Ba1 Ca3 N4 Zn2 [Amm2]
functional: DFT-PBE
m$_{h}$* (harmonic average over directions): 0.684 m0
Hill shear modulus: 29.58 GPa
Hill-averaged Young's modulus: 77.19 GPa
frequency of the highest optical mode at Γ in the computed cell: 670.2 cm-1
mixing energy relative to Ca$_{2}$ZnN$_{2}$ and Ba$_{2}$ZnN$_{2}$ in the I4/mmm structure: 90.99 meV per atom
Poisson's ratio (Voigt–Reuss–Hill average): 0.305

Al3 As2 Sb1 [Cmc2$_{1}$]
functional: DFT-PBEsol
m$_{h}$* (harmonic average over directions): 0.260 m0
Hill shear modulus: 34.06 GPa
Hill-averaged Young's modulus: 87.06 GPa
frequency of the highest optical mode at Γ in the computed cell: 349.1 cm-1
mixing energy relative to AlSb and AlAs in the P63mc structure: 11.84 meV per atom

As1 Br4 Cl1 Mg4 [P-6]
functional: DFT-PBEsol
m$_{h}$* (harmonic average over directions): 1.851 m0
Hill shear modulus: 10.01 GPa
Hill-averaged Young's modulus: 27.08 GPa
frequency of the highest optical mode at Γ in the computed cell: 304.5 cm-1
mixing energy relative to Mg$_{4}$AsCl$_{5}$ and Mg$_{4}$AsBr$_{5}$ in the P-62m structure: -2.242 meV per atom
Poisson's ratio (Voigt–Reuss–Hill average): 0.352

S1 Sb6 Te8 [C2/m], sheet, 2 layers
functional: PBE+D3(BJ)
m$_{h}$* (harmonic average over directions): 0.221 m0

Ge1 Hf1 N8 Si4 [Pm]
functional: DFT-PBEsol
m$_{h}$* (harmonic average over directions): 1.245 m0

Nb1 O10 P2 Ta1 [P4mm]
functional: DFT-PBEsol
remark: doubtful
m$_{h}$* (harmonic average over directions): 1.918 m0

Nb1 O8 Sc1 Ta1 Y1 [C2]
functional: DFT-PBE
m$_{h}$* (harmonic average over directions): 2.012 m0
mixing energy relative to Y$_{2}$TaNbO$_{8}$ and Sc$_{2}$TaNbO$_{8}$ in the C2 structure: 11.15 meV per atom

Ga1 S1 [P-6m2], sheet, 1 layer
functional: revPBE
m$_{h}$* (harmonic average over directions): 3.387 m0